Computed values

[DFT (r2SCAN)] Al2PtLi [Fm-3m], (111) slab: work function Φ = 3.35 eV
[DFT (r2SCAN)] Co7Ni8Ga [P4/mmm], (112) surface: work function Φ = 4.61 eV
[r2SCAN+rVV10] Sb4Te5 [P-3m1], (0001) slab: work function Φ = 4.52 eV
[DFT (r2SCAN)] kotulskite (PdTe) [P63/mmc], (10-10) surface: work function Φ = 4.93 eV
[DFT (r2SCAN)] Ga2NaAs2 [R-3m], (01-18) slab: work function Φ = 3.73 eV
[DFT (r2SCAN)] Zn5Pd6 [I4/mmm], (110) slab: work function Φ = 4.53 eV
[DFT (r2SCAN)] WLiN2 [P6_3/mmc], (0001) slab: work function Φ = 3.03 eV
[DFT (r2SCAN)] Be2Pt2Mg [P4/mbm], (310) slab: work function Φ = 4.39 eV
[DFT (r2SCAN)] LiMnCuAl [F-43m], (210) surface: work function Φ = 3.76 eV
[DFT (r2SCAN)] CuPtNiFe [Pmmm], (110) slab: work function Φ = 4.62 eV
[DFT (r2SCAN)] Ti2Mo2C3 [C2/m], (001) surface: work function Φ = 3.75 eV
[DFT (r2SCAN)] Ga2Zn4VNb [P4/mmm], (113) slab: work function Φ = 4.41 eV
[DFT (r2SCAN)] HfSF [P2_13], (201) slab: work function Φ = 3.89 eV
[DFT (r2SCAN)] Mg6GeSb [P4/nmm], (102) surface: work function Φ = 2.97 eV
[DFT (r2SCAN)] SnGa4Sb3 [I-42m], (101) slab: work function Φ = 4.37 eV
[DFT (r2SCAN)] Mo2V2C3 [I4/mmm], (100) slab: work function Φ = 4.22 eV